Crystal; Symmetry; Method; Bulk modulus B0 [GPa]; experiment
CaAl2Si2-type BaMg2As2; -; DFT (r2SCAN); 49; -
BaSrV2O6; P4/mmm; DFT (r2SCAN); 191; -
caesium hexafluorohafnate; #164; r²SCAN+rVV10; 30; -
Y2CuGa; Amm2; DFT (r2SCAN); 70; -
ThMn2Ge2; #139; DFT (r2SCAN); 98; -
PrSiB3; #127; DFT-PBE; 142; -
BeNi2F6; P42/mnm; DFT (r2SCAN); 135; -
alpha-calcium pentafluoroaluminate; -; DFT (r2SCAN); 85; -
beta-plumbic oxide; -; r²SCAN+rVV10; 137; bulk modulus = 170 GPa
CaGdRuH6; #216; DFT (r2SCAN); 75; -
Na2Au; #140; DFT (r2SCAN); 27; -
EuNi2; #227; DFT (r2SCAN); 99; -
hexagonal trisodium bismuthide; #194; r²SCAN+rVV10; 20; -
Heusler ScCu2Ga; -; DFT-PBE; 106; -
SrSnF6; R-3; DFT (r2SCAN); 3; -
ditantalum carbide; #58; DFT-PBE; 262; -